Experimentally, S (amorphous, glassy) has a Poisson's ratio of 0.379 (273 K). At the rev-vdW-DF2 level, S (C2/c) (remark: doubtful) shows a Hill-averaged Poisson ratio of 0.229.
At the HSE06 level, TaBaO3 (Pm-3m) shows a Hill-averaged Poisson ratio of 0.287, an isotropic aggregate VP of 6.069 km/s, a transverse sound velocity vt of the polycrystalline aggregate of 3.317 km/s and a θD from elastic constants of 461.4 K.
At the r2SCAN level, Co3Cr (Pm-3m) (remark: doubtful) shows a Hill-averaged Poisson ratio of 0.158, an isotropic aggregate VP of 4.848 km/s, a transverse sound velocity vt of the polycrystalline aggregate of 3.091 km/s and a θD from elastic constants of 457.1 K.
At the B3LYP level, CaCu3Si4O12 (Im-3) shows a Hill-averaged Poisson ratio of 0.223, an isotropic aggregate VP of 9.766 km/s, a transverse sound velocity vt of the polycrystalline aggregate of 5.829 km/s and a θD from elastic constants of 940.5 K.
According to SevenNet-l3i5 (machine-learned potential), In2Ir2O7 (Fd-3m) has a Hill-averaged Poisson ratio of 0.304, an isotropic aggregate VP of 5.540 km/s, a transverse sound velocity vt of the polycrystalline aggregate of 2.937 km/s and a θD from elastic constants of 430.2 K.
At the PBEsol level, rock-salt cobalt monocarbide shows a Hill-averaged Poisson ratio of 0.396, an isotropic aggregate VP of 7.652 km/s, a transverse sound velocity vt of the polycrystalline aggregate of 3.181 km/s and a θD from elastic constants of 541.1 K.
At the r2SCAN level, Ba2TiRuO6 (Fm-3m) shows a Hill-averaged Poisson ratio of 0.260, an isotropic aggregate VP of 6.921 km/s, a transverse sound velocity vt of the polycrystalline aggregate of 3.944 km/s and a θD from elastic constants of 558.3 K.
According to r2SCAN, TaSb (P213) has a Hill-averaged Poisson ratio of 0.310, an isotropic aggregate VP of 4.394 km/s, a transverse sound velocity vt of the polycrystalline aggregate of 2.304 km/s and a θD from elastic constants of 283.3 K.
According to PBEsol, Co4AlNiPt4 (Cmmm) has a Hill-averaged Poisson ratio of 0.289, an isotropic aggregate VP of 5.153 km/s, a transverse sound velocity vt of the polycrystalline aggregate of 2.808 km/s and a θD from elastic constants of 399.9 K.
At the PBEsol level, V3Te (Pm-3n) shows a Hill-averaged Poisson ratio of 0.264, an isotropic aggregate VP of 6.462 km/s, a transverse sound velocity vt of the polycrystalline aggregate of 3.657 km/s and a θD from elastic constants of 499.1 K.
According to r2SCAN, Cu3NiSe4 (P-43m) (remark: doubtful) has a Hill-averaged Poisson ratio of 0.303.
According to r2SCAN, Mn2AlGa5 (C222) has a Hill-averaged Poisson ratio of 0.295, an isotropic aggregate VP of 4.179 km/s, a transverse sound velocity vt of the polycrystalline aggregate of 2.254 km/s and a θD from elastic constants of 302.5 K.
According to PBEsol, PtNi4Pd4 (I4/mmm) has a Hill-averaged Poisson ratio of 0.335, an isotropic aggregate VP of 5.154 km/s, a transverse sound velocity vt of the polycrystalline aggregate of 2.567 km/s and a θD from elastic constants of 365.4 K.
According to PBEsol, Ti6In2Se (Fm-3m) has a Hill-averaged Poisson ratio of 0.318, an isotropic aggregate VP of 5.324 km/s, a transverse sound velocity vt of the polycrystalline aggregate of 2.751 km/s and a θD from elastic constants of 347.8 K.
According to HSE06, BaMg (Pmma) has a Hill-averaged Poisson ratio of 0.189, an isotropic aggregate VP of 3.209 km/s, a transverse sound velocity vt of the polycrystalline aggregate of 1.988 km/s and a θD from elastic constants of 187.1 K.
According to PBEsol, Pd7Te (Fm-3m) has a Hill-averaged Poisson ratio of 0.406.